compound & symmetry & system & theory & remark & result \\
\hline
AuSn8Sb & C222 & - & GGA-PBE & - & longest center-to-vertex distance in the Sn coordination polyhedron 3.387 Å \\
monoclinic SnWO5 & #8 & +0.75% equibiaxial strain in (001) & r²SCAN & - & longest center-to-vertex distance in the Sn coordination polyhedron 2.137 Å; strain perpendicular to the (001) plane -0.534 % \\
monoclinic Ag2PdSn & #6 & -1% strain applied along the [001] axis & GGA-PBEsol & - & longest center-to-vertex distance in the Sn coordination polyhedron 3.127 Å; strain averaged over the two transverse directions 0.374 % \\
monoclinic Sr2RuSnO6 & #12 & +2% strain applied along the [001] axis & GGA-PBE & - & longest center-to-vertex distance in the Sn coordination polyhedron 2.110 Å; strain averaged over the two transverse directions -0.635 % \\
orthorhombic SnGeO4 & #65 & -3% strain applied along the [001] axis & GGA-PBEsol & - & longest center-to-vertex distance in the Sn coordination polyhedron 2.092 Å; strain averaged over the two transverse directions 1.066 % \\
Sn2S3Se & Cm & -1.2% biaxial strain in the (100) plane & PBE+D3(BJ) & - & longest center-to-vertex distance in the Sn coordination polyhedron 2.694 Å; strain perpendicular to the (100) plane 0.972 % \\
monoclinic Sn4S5Se2Te & #8 & +1.5% equibiaxial strain in (001) & r²SCAN & - & longest center-to-vertex distance in the Sn coordination polyhedron 2.898 Å; strain perpendicular to the (001) plane -0.695 % \\
monoclinic Li2Ba2Cd3Sn3 & #8 & -2.25% equibiaxial strain in (100) & GGA-PBEsol & doubtful: the k-mesh, or the interpolation on it, may be too coarse & longest center-to-vertex distance in the Sn coordination polyhedron 3.042 Å; strain perpendicular to the (100) plane 3.027 % \\
orthorhombic Cu4In3Sn & #25 & +2% strain applied along the [100] axis & GGA-PBE & - & longest center-to-vertex distance in the Sn coordination polyhedron 2.833 Å; strain averaged over the two transverse directions -0.639 % \\
HfZr2SnO8 & Amm2 & +1% biaxial strain in the (010) plane & GGA-PBE & - & longest center-to-vertex distance in the Sn coordination polyhedron 2.088 Å; strain perpendicular to the (010) plane -0.909 % \\
orthorhombic Sn2FeNbO6 & #25 & - & rev-vdW-DF2 & - & longest center-to-vertex distance in the Sn coordination polyhedron 2.666 Å \\
orthorhombic ZnSnCTe & #24 & - & GGA-PBE & - & longest center-to-vertex distance in the Sn coordination polyhedron 2.227 Å \\